triclinic Cd3Zn6Se3AsTe5 in P1, dopants on nearby sites by PBEsol+D3(BJ) (remark: doubtful: it includes the strain energy of another functional's geometry) -> energy change ΔE on forming the pair from isolated defects 0.101 eV
cubic Mg2AuAg in Fm-3m, Cd substitutional on Au, sublattice concentration 1/16 by HSE06 (remark: doubtful) -> substitution energy E_sub 1.10 eV
trigonal HfTaS2Te2 in P3m1, neutral Hf monovacancy, calculated in a cell of 24 atoms by LDA -> N(E) within ~0.4 eV of EF 0.518 states/eV per atom
orthorhombic SeO2 in Pmc2_1, Bi substitutional on Se (site 2 of 2), sublattice concentration 1/8 by CAM-B3LYP (remark: doubtful) -> computed largest energy gap near the Fermi level 5.216 eV
1T-PdTe2, S substitutional on Te, sublattice concentration 1/36 by PBEsol -> N(E) within ~0.4 eV of EF 0.472 states/eV per atom
Au, substitutional W dopant, sublattice concentration 1/27 by PBEsol -> substitution energy E_sub 2.43 eV
tetragonal BaAuAl2Ge in I4mm, Sb substitutional on Ge, sublattice concentration 1/5 by HSE03 -> N(E) within ~0.4 eV of EF 0.281 states/eV per atom
orthorhombic WTiMo2Se8 in Pmm2, neutral Mo monovacancy (site 2 of 2), calculated in a cell of 24 atoms by HSE06 -> N(E) within ~0.4 eV of EF 0.248 states/eV per atom
HfZr3Cr2Mn6 in R3m by SevenNet-0 (machine-learned potential) -> E_f -0.20 eV atom⁻¹
Mo2SSe2Te, freestanding sheet by r2SCAN+D3(BJ)-ATM (remark: doubtful) -> IP 5.10 eV
SrCa5SSe3Te2 in Cm by SG4 -> volume per atom 27.6 Å³/atom
orthorhombic B3P2As in Pmm2 by HSE06 -> computed largest energy gap near the Fermi level 1.824 eV, computed gap between the highest occupied and lowest unoccupied levels 1.824 eV
hexagonal AgAlO2 in P6_3/mmc, Cr substitutional on Ag, sublattice concentration 1/8 by PBEsol+DMFT -> max. long-lived d moment (PM state) 4.621 μ_B, largest instantaneous d-shell moment m_inst 4.663 μ_B
Nb4MnFe3 in Im-3m by PBEsol -> net magnetic moment μ 0.35 μB per atom
Mg2Ga3AlO8 in C2/m by DD-RSH-CAM -> computed largest energy gap near the Fermi level 6.819 eV, computed gap between the highest occupied and lowest unoccupied levels 6.819 eV
orthorhombic Ca2MnO4 in Pbam, (010) surface, 4.6 Å thick film by PBEsol+DMFT -> max. long-lived d moment (PM state) 3.014 μ_B, largest instantaneous d-shell moment m_inst 3.210 μ_B
monoclinic Sr3Au4Cu2 in C2/m by r²SCAN -> computed energy band gap 0.00 eV
tetragonal Ta3TiV4Si4 in I4mm by PBEsol -> N(E) within ~0.4 eV of EF 0.529 states/eV per atom
monoclinic HfSe3 in P2_1/m, freestanding sheet, N = 3 layers by mBEEF -> computed energy band gap 0.74 eV [lab value: bulk HfSe3 (ZrSe3 type, P21/m): optical gap 1.02 eV (diffuse reflectance spectroscopy)]
hexagonal Mg3RuRh2Sn3 in P-62m, (10-10) surface, 19.5 Å thick film by r²SCAN -> surface energy 1.32 J m⁻²
Mg5La6Ag in Cmmm by PBEsol -> θD from elastic constants 213.8 K
IrZn8, (100) slab, approx. thickness: 8 Å, orientation: {110} (parent cubic basis), substitution: Ag for outermost Zn by optPBE-vdW -> N(E) within ~0.2 eV of EF 0.340 states/eV per atom
B2 SmTl, (110) surface, 8.2 Å thick film by PBEsol (remark: doubtful: the cells may differ in a second way, such as a distortion that only some of them made, so their differences needn't come from the stated change) -> work function Φ 3.42 eV
monoclinic RuAsSe in P2_1/c by revTPSS (remark: doubtful: it includes the strain energy of another functional's geometry) -> E_f -0.40 eV atom⁻¹
orthorhombic AgIn5 in Cmmm by r2SCAN+D3(BJ) -> volume per atom 23.7 Å³/atom
orthorhombic Ba4GaO in Pmn2_1, (110) surface, 12.4 Å thick film by vdW-DF3-opt2 -> N(E) within ~0.2 eV of EF 0.967 states/eV per atom
1T-TiTe2 in P-3m1, Ge substituting for Te, 1 in 18 by HSE06+D3(BJ) (remark: doubtful: it includes the strain energy of another functional's geometry) -> substitution energy E_sub 2.19 eV
orthorhombic MoCoGe in Pnma, (001) surface, 6.9 Å thick film by r2SCAN+rVV10 -> surface energy 2.71 J m⁻²
rhombohedral MgLuAlO4 in R3m, (11-20) surface, 6.7 Å thick film by HSE06 -> electron affinity χ 1.69 eV
rhombohedral Pb4S2SeTe in R-3m, (10-10) surface, 6.2 Å thick film by HSE12 -> computed lowest direct bandgap 0.993 eV
monoclinic AgCdGaTe3 in Cm, (010) surface, 8.9 Å thick film by MACE-MPA-0+D3(BJ) (machine-learned potential) -> surface energy 0.35 J m⁻²
monoclinic SrYO in C2/m, (001) surface, 7.8 Å thick film by HISS -> N(E) within ~0.2 eV of EF 0.557 states/eV per atom